Q: What does DFT-r2SCAN give for AlGa3N2P2 (#38)?
A: The heat of formation is -0.46 eV per atom.

Task: estimate the r2SCAN+SOC result for MoNbTaW (#35).
Answer: heat of formation -0.07 eV per atom

Q: What does DFT (LDA) give for Co3N (#187)?
A: The heat of formation is -0.09 eV per atom.
When Co3N (P6322) is measured, the formation enthalpy is 8.4 kJ/mol (298 K).

Q: What does DFT-PBEsol give for Br6FeIn (#2)?
A: The heat of formation is -0.70 eV per atom.

Q: What does PET-MAD-S 1.6 (machine-learned potential) give for As3In4Sb (#160)?
A: The heat of formation is -0.33 eV per atom.

Q: What does PET-OMAD-S (machine-learned potential) give for Ag3SbSe3 (#161) (remark: doubtful: it relaxed to a cell whose proportions differ from the given one's by over 8%)?
A: The heat of formation is -0.08 eV per atom.

Q: What does DFT-HSE06 give for AlIr2Ti (#225)?
A: The heat of formation is -1.08 eV per atom.

Task: estimate the DFT (LDA) result for GaGeNi2 (#194) (remark: doubtful: it includes the strain energy of another functional's geometry).
Answer: heat of formation -0.31 eV per atom

Task: estimate the DFT-r2SCAN result for Sr3Zn2P4 (C2/m).
Answer: heat of formation -1.02 eV per atom

Task: estimate the DFT-PBEsol result for Cu2Au (Cmcm).
Answer: heat of formation -0.03 eV per atom

Q: What does DFT (LDA) give for O4Sr (#15) (remark: doubtful: it includes the strain energy of another functional's geometry)?
A: The heat of formation is -1.39 eV per atom.

Task: estimate the MACE-MPA-0+D3(BJ) (machine-learned potential) result for K2GeAs2 (Ibam).
Answer: heat of formation -0.40 eV per atom

Q: What does DFT (LDA) give for Co4Mg3Si4 (#217) (remark: doubtful: it includes the strain energy of another functional's geometry)?
A: The heat of formation is -0.46 eV per atom.

Q: What does OFR2 give for As4In6PSb (#25)?
A: The heat of formation is -0.28 eV per atom.

Q: What does DFT-PBEsol give for Ag2CuO6Pd3 (#10)?
A: The heat of formation is -0.40 eV per atom.

Q: What does DFT-PBEsol give for Zr4S7Te (R3m)?
A: The heat of formation is -1.49 eV per atom.

Q: What does DFT-r2SCAN give for Al5AsGaSb5 (#8)?
A: The heat of formation is -0.30 eV per atom.

Task: estimate the optB86b-vdW result for GePtSi (#129).
Answer: heat of formation -0.37 eV per atom

Q: What does DFT-PBEsol give for CaFeGe2Mn (#119)?
A: The heat of formation is -0.38 eV per atom.

Task: estimate the MACE-MPA-0 (machine-learned potential) result for Y2NiN2 (I4/mmm).
Answer: heat of formation -1.31 eV per atom

Task: estimate the rVV10 result for W2V2SSe7 (P3m1).
Answer: heat of formation -0.59 eV per atom

Q: What does MACE-MPA-0 (machine-learned potential) give for AlGa3P2Sb2 (#156)?
A: The heat of formation is -0.24 eV per atom.

Q: What does DFT (LDA) give for Ni6BiSb (Cmmm) (remark: doubtful: it includes the strain energy of another functional's geometry)?
A: The heat of formation is -0.01 eV per atom.

Q: What does DFT-r2SCAN give for AcLuTe3 (Cmcm)?
A: The heat of formation is -1.76 eV per atom.